Calculations on PSScZr (R3m, #160) with DFT-r2SCAN yield a density of 4.51 g/cm³, a cohesive energy of 5.79 eV/atom and a states at Fermi level of 0.455 per eV per atom.

Calculations on ILuO (P4/nmm, #129) with DFT-r2SCAN yield a density of 7.46 g/cm³, an energy above competing phases of 8 meV/atom and a cohesive energy of 5.72 eV/atom.

Calculations on tsumoite (BiTe) with DFT-r2SCAN yield a density of 7.45 g/cm³, an energy above competing phases of 11 meV/atom and a cohesive energy of 2.49 eV/atom. Experimentally, BiTe (P-3m1) has a density of 8.23 g/cm³ (tsumoite).

With DFT-r2SCAN, we obtain for BeLaN<sub>2</sub> (Immm, #71) a density of 5.54 g/cm³ and a states at Fermi level of 0.09 per eV per atom.

With DFT-r2SCAN, we obtain for delafossite CuN<sub>2</sub>Ta a density of 9.14 g/cm³, an energy above competing phases of 147 meV/atom and a cohesive energy of 6.04 eV/atom.

With DFT-r2SCAN, we obtain for CsCl-type ClTl a density of 7.04 g/cm³, an energy above competing phases of -187 meV/atom and a cohesive energy of 2.87 eV/atom. Measurements on ClTl (Pm-3m) find a density of 7 g/cm³ (CsCl type (B2)) and a cohesive energy of 508 kJ/mol (heats of formation).

With DFT-r2SCAN, we obtain for LiLa2Sn4 (Amm2) a density of 6.57 g/cm³, an energy above competing phases of -12 meV/atom, a cohesive energy of 3.94 eV/atom and a states at Fermi level of 0.25 per eV per atom.

Calculations on La<sub>2</sub>MnO<sub>6</sub>Pd (R-3, #148) with DFT-r2SCAN yield a density of 7.14 g/cm³ and a cohesive energy of 5.81 eV/atom.

Calculations on r-BS (R-3m, #166) with DFT-r2SCAN yield a density of 2.46 g/cm³, an energy above competing phases of 6 meV/atom and a cohesive energy of 5.05 eV/atom.

Calculations on Li<sub>2</sub>Mg<sub>6</sub>Si<sub>3</sub> (Immm, #71) with DFT-r2SCAN yield a density of 1.99 g/cm³, an energy above competing phases of 130 meV/atom, a cohesive energy of 2.58 eV/atom and a states at Fermi level of 0.36 per eV per atom.

Calculations on LaPd<sub>2</sub>Si (Pnma, #62) with DFT-r2SCAN yield a density of 8.21 g/cm³, an energy above competing phases of 17 meV/atom, a cohesive energy of 5.14 eV/atom and a states at Fermi level of 0.39 per eV per atom.

Calculations on Al<sub>7</sub>Pd<sub>3</sub> (Im-3m, #229) with DFT-r2SCAN yield a density of 5.09 g/cm³, an energy above competing phases of 51 meV/atom, a cohesive energy of 4.30 eV/atom and a states at Fermi level of 0.25 per eV per atom.

Calculations on C<sub>2</sub>Mg<sub>3</sub>O<sub>4</sub>Ti<sub>5</sub> (P3m1, #156) with DFT-r2SCAN yield a density of 4.36 g/cm³, a cohesive energy of 5.93 eV/atom and a states at Fermi level of 0.18 per eV per atom.

Calculations on Li<sub>2</sub>MgSb (F-43m, #216) with DFT-r2SCAN yield a density of 3.23 g/cm³, an energy above competing phases of 284 meV/atom, a cohesive energy of 2.20 eV/atom and a states at Fermi level of 0.34 per eV per atom.

With DFT-r2SCAN, we obtain for rhombohedral GaLaO<sub>3</sub> (R-3c, #167) a density of 7.23 g/cm³, an energy above competing phases of -15 meV/atom and a cohesive energy of 6.02 eV/atom. When GaLaO3 (perovskite, Pnma) is measured, the density is 7.208 g/cm³ (from unit-cell volume).

With DFT-r2SCAN, we obtain for N<sub>19</sub>Si<sub>15</sub> (C2/m, #12) a density of 3.09 g/cm³, an energy above competing phases of 32 meV/atom and a cohesive energy of 5.96 eV/atom.

With DFT-r2SCAN, we obtain for BaCaNb4O8 (P-1) a density of 5.98 g/cm³, an energy above competing phases of 31 meV/atom and a cohesive energy of 6.63 eV/atom.

Calculations on BaNa<sub>2</sub>O (P4/nmm, #129) with r2SCAN+rVV10 yield a density of 2.55 g/cm³, an energy above competing phases of 200 meV/atom, a cohesive energy of 3.05 eV/atom and a states at Fermi level of 0.26 per eV per atom.

With DFT-r2SCAN, we obtain for MoNb<sub>2</sub>Si<sub>2</sub> (P4/mbm, #127) a density of 7.32 g/cm³, a cohesive energy of 6.16 eV/atom and a states at Fermi level of 0.54 per eV per atom.

With DFT-r2SCAN, we obtain for Li7Mg4N5 (R-3m) a density of 2.16 g/cm³, an energy above competing phases of 50 meV/atom and a cohesive energy of 3.26 eV/atom.

Calculations on BiSr (Cmcm, #63) with DFT-r2SCAN yield a density of 6.62 g/cm³, an energy above competing phases of 159 meV/atom, a cohesive energy of 2.90 eV/atom and a states at Fermi level of 0.66 per eV per atom.

Calculations on C<sub>4</sub>CuN<sub>3</sub> (Ima2, #46) with DFT-r2SCAN yield a density of 2.24 g/cm³, an energy above competing phases of 432 meV/atom and a cohesive energy of 5.66 eV/atom.

Calculations on δ′-Ti2N (I41/amd) with DFT-r2SCAN yield a density of 4.83 g/cm³, an energy above competing phases of 16 meV/atom, a cohesive energy of 6.16 eV/atom and a states at Fermi level of 0.41 per eV per atom. In the lab, Ti2N (P42/mnm) shows a density of 4.91 g/cm³ (X-ray density).

Calculations on CGaMoSc (P6<sub>3</sub>mc, #186) with DFT-r2SCAN yield a density of 6.39 g/cm³, an energy above competing phases of 54 meV/atom, a cohesive energy of 5.52 eV/atom and a states at Fermi level of 0.43 per eV per atom.